Simulation summary

bridged organosilica glass (SiCOH) with 25% CH2 and 75% O bridges (simulated as Si32C16O48H32), one H2 molecule, bottleneck of a single cell, ring of 9 Si + 1 C + 8 O, center 2.17 Å from nearest unperturbed host atom, min. contact H–H 2.06 Å; transition-state theory on r2SCAN+rVV10 (remark: not checked against measurements; the glass is a bond-switching model; uncertain by an order of magnitude or more; a real film may be far more permeable); log10 of the permeability in mol/(m s Pa) (that cell's, dilute gas, 25 °C) -20.1; log10 of the permeability in mol/(m s Pa) (that cell's, dilute gas, 200 °C) -17.5; log10 of the permeability in mol/(m s Pa) (that cell's, dilute gas, 400 °C) -16.2
low-density non-crystalline SiO2, one HCl molecule, in the ring of 8 Si and 8 O forming one cell's limiting constriction, whose centre lies 2.79 Å from the nearest atom of the undistorted network, shortest contact 1.77 Å for H···O; transition-state theory on r2SCAN+rVV10 (remark: not checked against measurements; the glass is a bond-switching model; may hold only below about 10^5 Pa; the top is approximate, as no saddle converged; uncertain by an order of magnitude or more; a real film may be far more permeable); log10 of the permeability in mol/(m s Pa) (that cell's, dilute gas, 25 °C) -14.5